Computed values

We ran HSEsol on NaCl-type LuN and found that its formation energy per atom is -2.01 eV per atom. In the lab, it shows a formation enthalpy of -339 kJ/mol, or -1.76 eV/atom (rock salt).

When orthorhombic Ba₂YInTe₅ (space group Cmc2₁) is calculated with revPBE, the formation energy per atom is -1.33 eV per atom.

We ran DFT-PBE on Mg3Al2Si3O12 (space group Ia-3d) and found that its formation energy per atom is -2.82 eV per atom. Experimentally, it has a formation enthalpy of -1484.9 kcal/mol, or -3.2195 eV/atom (298 K).

When tetragonal spinel LiZnNbO₄ is calculated with r2SCAN+D3, the formation energy per atom is -2.48 eV per atom.